DFT results

A surface Ru atom (bonded to 9 Ru, and to Cl of the adsorbate; 1.2 Å below the adsorbate-free surface's top heavy atom; one of 3 alike) beside reacted SiMe2Cl2 (split into C2H6ClSi (on O and Ru) and Cl (on Ru)) on Ru(0001), with a quarter layer of O in hcp hollows (2×2) (coverage 0.99 per nm²) was studied in PBEsol ΔSCF on r2SCAN+rVV10 geometries (remark: its lab check passed, but had no case like this; other products may be lower), where its Ru 3d5/2 XPS peak position on a Fermi-referenced binding-energy scale calibrated with one measured line equals 279.69 eV and its E$_B$(Ru 3d5/2) − E$_B$(substrate Ru 3d5/2) equals -0.30 eV. A surface Ru atom (bonded to 6 Al and 4 Ru, and to Sn of the adsorbate; level with the adsorbate-free surface's top heavy atom) beside reacted SnCl4 (split into Cl2Sn (on Ru) and 2 × Cl (on Al and Ru)) on bare RuAl(110) (coverage 1.00 per nm²) was studied in r2SCAN ΔSCF on r2SCAN+rVV10 geometries (remark: its lab check passed, but had no case like this; its calibration, in a metal, may not carry over; other products may be lower), where its Ru 3d5/2 XPS peak position on a Fermi-referenced binding-energy scale calibrated with one measured line equals 278.82 eV.